Simulation summary

[SevenNet-l3i5 (machine-learned potential)] TaNbCo3Ag [R3m]: V/N = 14 Å3/atom
[PBE0] Zn2GaNO2 [Cmc2_1]: lowest zone-centre optic mode frequency (negative when imaginary) = 111.1 cm^-1
[r²SCAN+rVV10] PbZn3Se3Te [P3m1]: enthalpy of formation = -0.6 eV atom⁻¹
[r²SCAN+D4] Ga4AlN3As2 [Imm2] (remark: doubtful: it includes the strain energy of another functional's geometry): enthalpy of formation = -0.5 eV atom⁻¹
[optB88-vdW] Ir3Au [Cmmm], constrained to the Pt3Au lattice: mean density of states in a window of roughly ±0.2 eV centred on EF = 1.718 states/eV per atom
[PBEsol] BaLaPd6Au4 [Immm]: θD from elastic constants = 258.2 K
[PET-OMat-S (machine-learned potential)] Lu3TeS2 [P-3m1]: isotropic shear modulus μ (Hill approximation) = 33.12 GPa, VRH-averaged elastic modulus E = 87.92 GPa, elastic constant C11 = 126.1 GPa, elastic constant C12 = 49.89 GPa, elastic constant C13 = 74.14 GPa, elastic constant C33 = 115.8 GPa
[HSE06] Fr2Na3Cl5 [C2/m]: calculated bandgap = 5.7 eV
[PBEsol] Ag2Ni5 [I4/mmm]: bulk modulus B = 180 GPa
[r2SCAN] NaScO2 [R-3m], under 12 GPa: lowest zone-centre optic mode frequency (negative when imaginary) = -407.8 cm^-1
[MACE-MPA-0 (machine-learned potential)] Ba3Sb2O8 [R-3m]: enthalpy of formation = -2.3 eV atom⁻¹
[PBEsol] In3Ga2AsBi4 [R3m] (remark: metallic, and in good metals electrons carry most of the heat; the lattice part leaves out scattering by electrons, so may be too high): lowest zone-centre optic mode frequency (negative when imaginary) = 18.66 cm^-1, Tr(κL)/3 at 300 K = 1.821 W m-1 K-1, κL perpendicular to c at 300 K = 2.131 W m-1 K-1, direction-averaged lattice contribution to the thermal conductivity at 300 K with every element isotopically pure = 1.824 W m-1 K-1